First-principles data

compound	symmetry	case	method	remark	result
Ac1 Cs1 Te2	#166	antimony incorporated on the tellurium sublattice, dopant: Sb, 12.5%	HSE	-	net magnetic moment of the simulation cell (spin only) 1 μB; maximum local spin moment 0.450 μB
Au1 Br5 La4	#12	(010) facet, 8.1 Å thick	GGA-PBEsol	-	electron work function 2.98 eV
Cs1 F12 Rb1 Tc2	#166	-	r²SCAN	-	formation enthalpy -2.50 eV per atom
tetragonal strontium molybdate	-	hydrogen incorporated on the oxygen sublattice, dopant: H, 12.5%	HSE	doubtful: differences from other cells or methods may come from unequal k-meshes, smearings or other settings	maximum local spin moment 0.467 μB
Rh1 Ti3	#63	-	GGA-PBEsol	-	bulk modulus K 157 GPa
Ca4Au5Si3	Cm	Sb substituting for Si (site 3 of 3), 1 in 9	GGA-PBEsol	-	substitutional energy -0.02 eV
KAgF5	C2/m	(100) surface, 12.7 Å film	HSE	-	average DOS within approximately ±0.2 eV of the Fermi level 0.059 states/eV per atom
Al1 Hf2 Ni4 Zn1	#164	(112̄0) facet, 10.1 Å thick	LDA	-	electron work function 4.27 eV
Ag	Fm-3m	Ir substituting for Ag, 1 in 27	LDA	doubtful	average DOS within approximately ±0.4 eV of the Fermi level 0.275 states/eV per atom
Sb3 Te2	#166	-	r²SCAN	-	a 4.225 angstrom; unit-cell parameter c 31.42 angstrom
Co2 Ga5 Hf1	#139	(100) facet, 3.9 Å thick	PBEsol+DMFT	-	long-time d-shell moment in the paramagnet (maximum over sites) 0.926 μB; highest instantaneous on-site magnetic moment of the d electrons 1.585 μB; quasiparticle mass renormalization 2.160
S2 Se1 Te1 Zn4	#6	aluminum incorporated on the zinc sublattice (next to 3 S and 1 Se), 25% aluminum, -2.4% biaxial epitaxial strain on (001), i.e. {10-10} referred to the hexagonal parent cell	GGA-PBEsol	-	a 6.349 angstrom; cell parameter along the b axis 3.866 angstrom; unit-cell parameter c 7.368 angstrom; mean dopant-site bond length (CN = 4) 2.362 angstrom; per-atom volume change ΔV/V0 5.383 %